According to LAK on r2SCAN geometries, an In atom (bonded to 4 O; 2.68 Å from the defect) at an O vacancy holding two H (charge +2; as one H on metal and a hydroxyl; the missing O was bonded to 2 Ga and 1 Zn; nearest metals Ga at 1.9 Å, Ga at 1.9 Å, Zn at 2.6 Å, In at 3.6 Å and Ga at 3.8 Å) in low-density amorphous InGaZnO4 (5.24 g/cm³) (remark: such values missed their lab check, which had only other elements; a learned potential made the glass) has a ¹¹⁵In NQCC (C_Q) of 226 MHz.